Calculated properties

rev-vdW-DF2 run on CH2CCH adsorbed on Rh(211) finished: nearest-neighbour C_ads–Rh_surf distance = 2.02 angstrom, r(C–H) within the adsorbate = 1.10 angstrom, r_max(C–C), adsorbate-internal bonds = 1.47 angstrom